DFT results

Calculations on Ti₄MnN₂ (space group Cmcm) with r2SCAN yield a 3d orbital population per Ti atom (occupied states) of 2.8, a centroid of the occupied Ti 3d PDOS (E_F = 0) of -2.22 eV, a 3d orbital population per Mn atom (occupied states) of 5.8, a centroid of the occupied Mn 3d PDOS (E_F = 0) of -2.03 eV, a 2p orbital population per N atom (occupied states) of 4.2 and a centroid of the occupied N 2p PDOS (E_F = 0) of -5.04 eV.

Calculations on Ca2Fe3Sb(PO4)6 (space group R3) with r2SCAN+U yield a 3d orbital population per Fe atom (occupied states) of 5.6, an occupied Fe 3d band center relative to the valence band maximum of -5.81 eV, a 5s orbital population per Sb atom (occupied states) of 0.7, an occupied Sb 5s band center relative to the valence band maximum of -10.55 eV, a 5p orbital population per Sb atom (occupied states) of 1.1 and an occupied Sb 5p band center relative to the valence band maximum of -7.31 eV.

With r2SCAN+rVV10, we obtain for C18H22N2O6 (space group C2) a 2p orbital population per N atom (occupied states) of 3.2 and an occupied N 2p band center relative to the valence band maximum of -5.59 eV.

Calculations on lanthanum chromate(V) (space group I4₁/amd) with r2SCAN+U yield a 2p orbital population per O atom (occupied states) of 4.7 and an occupied O 2p band center relative to the valence band maximum of -3.99 eV.

Calculations on C₃₁H₄₁ClCuN₅O (space group P1) with r2SCAN+rVV10 yield a 2p orbital population per N atom (occupied states) of 3.4, an occupied N 2p band center relative to the valence band maximum of -5.72 eV, a 1s orbital population per H atom (occupied states) of 0.6, an occupied H 1s band center relative to the valence band maximum of -6.44 eV, a 3d orbital population per Cu atom (occupied states) of 9.7 and an occupied Cu 3d band center relative to the valence band maximum of -0.86 eV.

With r2SCAN, we obtain for HfZrFeSi₂ (space group C2/m) a 3p orbital population per Si atom (occupied states) of 3.0 and a centroid of the occupied Si 3p PDOS (E_F = 0) of -3.57 eV.

With r2SCAN, we obtain for W3Al (space group Cmcm) a 5d orbital population per W atom (occupied states) of 5.0, a centroid of the occupied W 5d PDOS (E_F = 0) of -3.01 eV, a 3p orbital population per Al atom (occupied states) of 2.4 and a centroid of the occupied Al 3p PDOS (E_F = 0) of -4.14 eV.

With r2SCAN, we obtain for Sr2Pt7AlAs3 (space group I-4m2) a 4p orbital population per As atom (occupied states) of 3.8 and a centroid of the occupied As 4p PDOS (E_F = 0) of -4.29 eV.

With r2SCAN+rVV10, we obtain for Ca3BiTe (space group Cmce) a 5p orbital population per Te atom (occupied states) of 5.4 and an occupied Te 5p band center relative to the valence band maximum of -3.86 eV.

With r2SCAN, we obtain for Hf₃Zr₃FeAl₂ (space group P6̄2m) a 3p orbital population per Al atom (occupied states) of 2.4 and a centroid of the occupied Al 3p PDOS (E_F = 0) of -2.23 eV.

Calculations on Sr₃Ir₂Sn₄ (space group C2/m) with r2SCAN yield a 5d orbital population per Ir atom (occupied states) of 8.3, a centroid of the occupied Ir 5d PDOS (E_F = 0) of -2.46 eV, a 5s orbital population per Sn atom (occupied states) of 1.6, a centroid of the occupied Sn 5s PDOS (E_F = 0) of -7.53 eV, a 5p orbital population per Sn atom (occupied states) of 3.1 and a centroid of the occupied Sn 5p PDOS (E_F = 0) of -2.57 eV.

Calculations on Zr₄FeIr (space group I422) with r2SCAN yield a 4d orbital population per Zr atom (occupied states) of 3.1, a centroid of the occupied Zr 4d PDOS (E_F = 0) of -1.84 eV, a 3d orbital population per Fe atom (occupied states) of 6.9, a centroid of the occupied Fe 3d PDOS (E_F = 0) of -1.88 eV, a 5d orbital population per Ir atom (occupied states) of 7.9 and a centroid of the occupied Ir 5d PDOS (E_F = 0) of -3.60 eV.